{"formula": "intermetallic ZrAu4", "sg": "I4/m", "case": "+2% biaxial strain in the (001) plane, other dimensions held", "xc": "r2SCAN+SOC", "N(E) within ~0.2 eV of EF [states/eV per atom]": 0.348, "strain energy [meV/atom]": 13.74, "avg. in-plane stress (+ = tension) [GPa]": 5.848}